First-principles data

crystal, symmetry, case, functional, remark, result, observed
PbSe, Cmcm, -, rev-vdW-DF2, -, calculated min. direct gap 0.735 eV, "PbSe (rocksalt, Fm-3m): smallest direct gap 0.29 eV (300 K)"
CrCu3, "Pmmn, #59", +2% equibiaxial strain in (001), DFT (LDA), -, net spin moment 0.00 μ_B/atom, -
Ni3Si, "Pm-3m, #221", +1% equibiaxial strain in (110), DFT (PBEsol), -, density of electronic states g(E) within roughly 0.2 eV on either side of the Fermi level 0.563 states/eV per atom; Fermi-surface average of v_F 1.487 10⁵ m/s; total energy per atom referenced to zero strain 2.926 meV/atom; mean biaxial stress (tension positive) 4.456 GPa, -
Cu3MgS3Te, "P3m1, #156", -, DFT (PBEsol), -, formation energy -0.40 eV per atom, -
Co3MoPt3Ti, "P-4m2, #115", "-2.25% biaxial strain parallel to (001), zero out-of-plane strain", DFT (PBEsol), doubtful, total energy per atom referenced to zero strain 26.00 meV/atom, -
AsSc4Te4, "C2/m, #12", -, hybrid DFT (HSE06), -, volume 26.2 Å³/atom, -
GaAl4As2Sb3, I-4m2, -1% biaxial strain in the (001) plane, DFT (r2SCAN), -, electron effective mass m* 0.20 m0, -
GeSSe, "Pm, #6", -, rev-vdW-DF2, -, volume 21.4 Å³/atom, -
GaSiO3, P-31m, +2.25% shear strain between [1-100] and [0001], HSE12, -, calculated min. direct gap 5.857 eV, -
Zn4SiGe3O12, Cm, +2% biaxial strain in the (010) plane, hybrid DFT (HSE06), -, lattice parameter along the a axis 14.32 Å; cell length b 5.631 Å; unit-cell parameter c 10.40 Å; density 4.026 g/cm^3; avg. NN distance r_NN 1.752 Å; minimum first-shell coordination distance d_min of Zn 1.947 Å, -
Heusler AlCo2Zr, -, -, DFT (PBEsol), -, net spin moment 0.24 μ_B/atom, saturation moment per atom 0.15 μB (L2_1)
rock-salt BaS, -, +0.8% equibiaxial strain in (111), r²SCAN0, -, calculated min. direct gap 4.107 eV, "unstrained BaS (NaCl structure, Fm-3m): smallest direct gap 3.94 eV (2 K, at X)"
HfIn2Zn12Zr, "I4/mmm, #139", -, DFT (PBEsol), -, volume 16.3 Å³/atom, -
ordered TaSe0.75S1.25, "R3m, #160", -, rVV10, -, incompressibility 44 GPa, -
S, "C2/c, #15", -1.5% equibiaxial strain in (100), TPSSh, -, calculated VBM–CBM gap 3.00 eV, unstrained S (Fddd): band gap 2.5 eV
Nb2PtSe6, "C2/m, #12", at p = 1 GPa, r²SCAN+D3(BJ), -, longest Nb–X distance (X = first-shell neighbor) 2.732 Å; volume strain ε_V -2.443 %, -
CdI2O2Sn2, "C2/m, #12", -, r²SCAN+rVV10, -, hole eff. mass (directional harmonic avg.) 0.811 m0, -
KO, "Cmce, #64", -1.5% uniaxial strain parallel to [100], mBJ, "doubtful: the pseudopotential, basis or grid may have caused an error", electron effective mass m* 1.35 m0, -
MnGa2, I4/mmm, -, DFT (LDA), -, density of electronic states g(E) within roughly 0.2 eV on either side of the Fermi level 0.553 states/eV per atom; Fermi-surface average of v_F 2.730 10⁵ m/s; spin polarization around the Fermi energy -60.65 %; largest atomic spin magnetic moment 0.923 μB, -
Ba2IrO6, Fm-3m, +1.5% biaxial strain in the (110) plane, TM, -, density of electronic states g(E) within roughly 0.2 eV on either side of the Fermi level 0.647 states/eV per atom, -
NiCoSi, P4/nmm, on the lattice of RuCoSi, PBEsol+SOC, -, density of electronic states g(E) within roughly 0.2 eV on either side of the Fermi level 1.109 states/eV per atom; largest atomic spin magnetic moment 0.347 μB; largest single-atom μ_orb (magnitude) 0.024 μB, -
F6MgTi, "P-31c, #163", -, PET-MAD-S 1.6 (machine-learned potential), -, Voigt–Reuss–Hill shear modulus 37.83 GPa; Hill Young's modulus E_H 83.20 GPa; single-crystal elastic constant C11 63.79 GPa; single-crystal elastic constant C12 4.91 GPa; single-crystal elastic constant C13 20.45 GPa; single-crystal elastic constant C33 111.8 GPa, -
Al3Si2Y2, "C2/m, #12", -3.6% equibiaxial strain in (100), DFT (r2SCAN), -, density of electronic states g(E) within roughly 0.2 eV on either side of the Fermi level 0.279 states/eV per atom; total energy per atom referenced to zero strain 35.72 meV/atom; mean biaxial stress (tension positive) -8.739 GPa, -
N2NbTa3Zr2, "P4mm, #99", -0.8% equibiaxial strain in (001), DFT (r2SCAN), -, lattice parameter along the a axis 3.295 Å; unit-cell parameter c 11.24 Å; density 11.52 g/cm^3; avg. NN distance r_NN 2.310 Å; minimum first-shell coordination distance d_min of Nb 2.802 Å; longest Nb–X distance (X = first-shell neighbor) 2.853 Å, -
C14H6Br2O2, "P-1, #2", at p = 4 GPa, GW (G0W0 from PBEsol), -, calculated min. direct gap 2.417 eV, -
Hf2S2Se4Ta, "Cm, #8", -, rVV10, -, formation energy -1.20 eV per atom, -
ClFe3O8Pb4, "P4/mmm, #123", at p = 3 GPa, mBEEF, -, net spin moment 0.92 μ_B/atom, -
Pt3Se4Te2, Cm, at 3 GPa, rev-vdW-DF2, -, volume 21.0 Å³/atom, -
CaO4Ru, "I4_1/amd, #141", -, hybrid DFT (HSE06), -, calculated VBM–CBM gap 2.47 eV, -
Al2B6Cr6Ga, "C2/m, #12", +2% equibiaxial strain in (100), DFT (r2SCAN), -, lattice parameter along the a axis 6.498 Å; cell length b 11.20 Å; unit-cell parameter c 4.207 Å; density 5.750 g/cm^3; avg. NN distance r_NN 2.021 Å; minimum first-shell coordination distance d_min of Al 2.297 Å, -
CoHgTi4, "P4/mmm, #123", -, DFT (r2SCAN), -, volume 16.3 Å³/atom, -
FeMnNi9Pt, "P4mm, #99", -, DFT (r2SCAN), doubtful: it includes the strain energy of another functional's geometry, formation energy -0.13 eV per atom, -